A Si atom (bonded to N and 3 C) of intact adsorbed trimethyl(pyrrolidino)silane on clean W(110) surface (coverage 0.88 per nm²) was studied in r2SCAN ΔSCF on r2SCAN+rVV10 geometries (remark: not checked against measurements), where its initial-state part of the Si 2p3/2 shift (relative to Si bonded to N and 3 C in gaseous SiMe3(NC4H8), after adding the adsorbate-free surface's work function) equals 2.20 eV. Within r2SCAN ΔSCF on r2SCAN+rVV10 geometries, a surface Si atom (bonded to 4 N; 0.5 Å below the adsorbate-free surface's top heavy atom) beside reacted CHF3 (split into CHF (on N) and 2 × F (on Si)) on clean β-Si3N4(0001) surface (coverage 0.67 per nm²) (remark: its lab check passed, but had no case like this; the surface is metastable, as it has a lower form; other products may be lower) is found to have an initial-state contribution to the Si 2p3/2 core-level shift relative to the substrate peak of 2.01 eV.